{"compound": "tetragonal Co₂PdNi₂ (1 1 0) surface", "space_group": "I4/mmm, No. 139", "system": "film 5.4 angstroms in thickness", "method": "r²SCAN", "E_surf [J/m²]": 2.13}
{"compound": "orthorhombic CaNiIn₂ (0 0 1) surface", "space_group": "Cmcm, No. 63", "system": "film 3.8 angstroms in thickness", "method": "r²SCAN", "vacuum work function [eV]": 3.72}
{"compound": "tetragonal Al₃GaP₂As₂", "space_group": "I4/mmm, No. 139", "method": "MACE-MPA-0 (machine-learned potential)", "θD from elastic constants [K]": 412.2}
{"compound": "trigonal Mg₃Cd₂HgS₆", "space_group": "P3m1, No. 156", "system": "substitutional Ga on the Hg site, 1/4 substitution", "method": "r²SCAN", "energy of substitution [eV]": -0.33}
{"compound": "trigonal tantalum disilicide", "space_group": "P3₂12, No. 153", "system": "substitutional Ni on the Ta site, 1/9 substitution", "method": "PBEsol", "energy of substitution [eV]": 2.24}
{"compound": "Ti5MoMn6", "space_group": "Immm", "system": "(001) surface, 18.7 Å film", "method": "PBEsol+DMFT", "largest screened d-shell local moment in the paramagnetic phase [Bohr magnetons]": 1.161, "maximum instantaneous local moment of a d shell [Bohr magnetons]": 2.320, "quasiparticle mass renormalisation": 1.593}
{"compound": "rock-salt HfC", "space_group": "Fm-3m", "system": "Mg substituting for Hf, 1 in 16", "method": "TM", "mean density of states in a window of roughly ±0.4 eV centred on EF [states/eV per atom]": 0.241}
{"compound": "monoclinic Sc₄TiO₄Se₄ (1 0 0) surface", "space_group": "C2/m, No. 12", "system": "film 13.1 angstroms in thickness", "method": "r²SCAN", "vacuum work function [eV]": 4.00}
{"compound": "tetragonal Mg₄ZnIn₅ (1 1 0) surface", "space_group": "P4/mmm, No. 123", "system": "film 4.5 angstroms in thickness", "method": "PET-OMat-S (machine-learned potential)", "E_surf [J/m²]": 0.49}
{"compound": "CrRh₄", "system": "slab model of the (110) surface, thickness ≈ 13 Å, indexed as {210} in the underlying cubic cell, Cu substituted for the outermost Rh", "method": "r²SCAN", "total magnetic moment per atom [μB/atom]": 0.38}
{"compound": "triclinic thallium trichlorostannate", "space_group": "P1̄, No. 2", "system": "substitutional Ga on the Sn site, 1/6 substitution", "method": "TM", "total magnetic moment per cell [Bohr magnetons]": 0.999, "max. atomic spin moment ms [Bohr magnetons]": 0.372}
{"compound": "hexagonal Co₂Al₅", "space_group": "P6₃/mmc, No. 194", "system": "substitutional Ti on the Al site (next to 6 Al and 6 Co), 1/20 substitution", "method": "LDA", "remark": "doubtful: it includes the strain energy of another functional's geometry", "energy of substitution [eV]": 0.26}
{"compound": "Ag2ZnIn", "space_group": "I4/mmm", "system": "(100) surface, 8.3 Å film", "method": "LDA", "mean density of states in a window of roughly ±0.2 eV centred on EF [states/eV per atom]": 0.368}
{"compound": "orthorhombic InAl₄As₃Sb₂", "space_group": "Imm2, No. 44", "method": "PET-OMAD-S (machine-learned potential)", "θD from elastic constants [K]": 287.7}
{"compound": "orthorhombic tungsten digermanide (1 0 0) surface", "space_group": "Pnma, No. 62", "system": "film 6.4 angstroms in thickness", "method": "r²SCAN", "calculated bandgap [eV]": 0.00}
{"compound": "RbTlI2", "space_group": "R3m", "system": "Cd substituting for Tl, 1 in 7", "method": "HSE06", "energy of substitution [eV]": 1.46}
{"compound": "rhombohedral Sc₂InSe", "space_group": "R3̄m, No. 166", "method": "LDA", "mean density of states in a window of roughly ±0.4 eV centred on EF [states/eV per atom]": 0.532}
{"compound": "tetragonal Zr₅Ru₄Cu (1 1 0) surface", "space_group": "P4/mmm, No. 123", "system": "film 9.1 angstroms in thickness", "method": "PET-OMAD-S (machine-learned potential)", "E_surf [J/m²]": 1.91}
{"compound": "TiAg2Ga", "space_group": "P4/mmm", "method": "HSE06", "calculated bandgap [eV]": 0.00}
{"compound": "Rh2Au3Zn4", "space_group": "P-3m1", "system": "(10-10) surface, 3.7 Å film", "method": "vdW-DF3-opt1", "remark": "doubtful", "mean density of states in a window of roughly ±0.2 eV centred on EF [states/eV per atom]": 0.371}
{"compound": "orthorhombic Ti₃AlO", "space_group": "Cmcm, No. 63", "system": "neutral Al vacancy, supercell size: 30 atoms, reference: pure elements", "method": "HSE06", "remark": "doubtful: it includes the strain energy of another functional's geometry", "energy of formation [eV]": 3.09}
{"compound": "monoclinic Hf₃Zr₂Se₁₀", "space_group": "C2/m, No. 12", "system": "nanosheet, layer count 1", "method": "HSE06+D3", "calculated minimum vertical band gap [eV]": 1.262}
{"compound": "tetragonal Ag₂In₂Sn (1 0 1) surface", "space_group": "P4/mbm, No. 127", "system": "film 9.1 angstroms in thickness", "method": "MVS", "remark": "doubtful", "mean density of states in a window of roughly ±0.2 eV centred on EF [states/eV per atom]": 0.352}
{"compound": "Sc2CoAl8", "space_group": "P4/mmm", "system": "Nb substituting for Sc, 1 in 8", "method": "optB88-vdW", "mean density of states in a window of roughly ±0.4 eV centred on EF [states/eV per atom]": 0.336}